Formula	Symmetry	Case	Functional	Remark	Result	experiment
Al2PAs	#160	+2% (0001) biaxial strain	MACE-MPA-0 (machine-learned potential)	-	average volume per atom 22.5 A^3/atom	-
TiN (titanium(III) nitride)	-	sheared by +1.8% between the [110] and [001] axes	GFN1-xTB (tight binding)	without LO-TO splitting	ω_max(Γ) 289 cm^-1	-
AgLaO2	#166	-	HSE06@PBE	-	calculated minimum direct band gap 4.549 eV	-
Ru (elemental ruthenium)	-	+3% (10-10) biaxial strain	EAM (force field)	without LO-TO splitting	ω_max(Γ) 348 cm^-1	-
Sn3Ge5	#6	-	PBEsol	-	average volume per atom 27.3 A^3/atom	-
GaInSeTe	#186	-	PBE+D3(BJ)	-	formation energy -0.35 eV/atom	-
ZnMn2O4 (zinc manganese oxide)	#74	-0.5% (001) biaxial strain	LDA	-	magnetization M 0.29 μB per atom	-
LiBiGe2O6	P4/mmm	-	PBE	-	average electron effective mass 0.21 m₀	-
TaHfSe4	#10	-	PBE+D3(BJ)	-	calculated density 8.350 g cm⁻³; average nearest-neighbor distance 2.613 Å; unit-cell parameter a 6.090 Å; lattice parameter b 3.562 Å; unit-cell parameter c 6.192 Å; β angle of the conventional unit cell 90.10 °	-
HfWZr2Si4	Pm	-	PBEsol	-	calculated density 8.425 g cm⁻³; average nearest-neighbor distance 2.542 Å; unit-cell parameter a 5.139 Å; lattice parameter b 3.771 Å; unit-cell parameter c 6.685 Å; β angle of the conventional unit cell 91.12 °	-
MgO	Pm-3n	-	LDA	-	calculated minimum direct band gap 2.875 eV	MgO (Fm-3m): band gap = 7.8 eV (direct)
scheelite-type cerous arsenate	-	-	MACE-MPA-0 (machine-learned potential)	without LO-TO splitting	ω_max(Γ) 693 cm^-1	-